DFT results

According to PBEsol on HSE06 geometries, a Pd_Si center in beta-Si3N4 (P63/m) (charge -1, spin 3/2, about Cs symmetry, nucleus: N with 3 Si at 1.72 to 1.73 Å, 4.49 Å from the atom with the most spin) (remark: the ground state is unsure) has an isotropic hyperfine parameter A_iso of ¹⁴N of 1.57 MHz, a ¹⁴N anisotropic hyperfine constant b (A∥ = a + 2b) of 0.51 MHz, an e²Qq/h (¹⁴N) of -2.06 MHz and a Voronoi atomic spin population ρ of 0.029 electrons. According to r²SCAN on HSE06 geometries, Be on Al's site next to Si on Al's site in wurtzite AlN (P63mc) (charge +1, spin 1/2, about Cs symmetry, nucleus: N with 4 Al at 1.89 to 1.90 Å, 2.89 Å from the atom with the most spin, mean of 2 alike) (remark: in a test radical the isotropic part was over 25% off the all-electron value) has an isotropic hyperfine parameter A_iso of ¹⁴N of 4.45 MHz and a ¹⁴N anisotropic hyperfine constant b (A∥ = a + 2b) of 2.80 MHz. According to PBEsol on HSE06 geometries, N on B's site next to a vacancy of B in h-BN (P63/mmc) (at the measured lattice, charge -2, spin 1/2, about C1 symmetry, nucleus: N with 3 B at 1.43 to 1.46 Å, 2.85 Å from the atom with the most spin) has an isotropic hyperfine parameter A_iso of ¹⁴N of -0.17 MHz, a ¹⁴N anisotropic hyperfine constant b (A∥ = a + 2b) of 1.72 MHz, an e²Qq/h (¹⁴N) of 0.09 MHz and a Voronoi atomic spin population ρ of 0.033 electrons. At the PBEsol on HSE06 geometries level, the As_N–H_i complex in wurtzite GaN (P63mc) (charge 0, spin 1/2, about Cs symmetry, nucleus: N with 1 H at 1.06 Å and 3 Ga at 1.90 Å, 2.87 Å from the atom with the most spin) (remark: this charge is never the stable one) shows an isotropic hyperfine parameter A_iso of ¹⁴N of 50.6 MHz, a ¹⁴N anisotropic hyperfine constant b (A∥ = a + 2b) of 7.16 MHz, an e²Qq/h (¹⁴N) of 0.87 MHz and a Voronoi atomic spin population ρ of 0.124 electrons.